Simulation summary

We ran rev-vdW-DF2 on the reaction MoBr4(g) + N2H4(g) → Mo(s) + N2(g) + 4 HBr(g) (remark: this method missed its lab check, putting depositions too far uphill) and found that its reaction energy (electronic) is 0.61 eV, its Gibbs reaction energy at 200 °C, all gases at 1 bar each is -1.71 eV, its Gibbs reaction energy at 300 °C, all gases at 1 bar each is -2.08 eV and its Gibbs reaction energy at 400 °C, all gases at 1 bar each is -2.46 eV.
We ran RPBE//rev-vdW-DF2 on the reaction RuCl4(g) + 4 SiH(CH3)3(g) → Ru(s) + 4 SiCl(CH3)3(g) + 2 H2(g) (remark: this method missed its lab check, putting depositions too far uphill) and found that its reaction energy (electronic) is -5.30 eV, its Gibbs reaction energy at 200 °C, all gases at 1 bar each is -5.64 eV, its Gibbs reaction energy at 300 °C, all gases at 1 bar each is -5.70 eV and its Gibbs reaction energy at 400 °C, all gases at 1 bar each is -5.76 eV.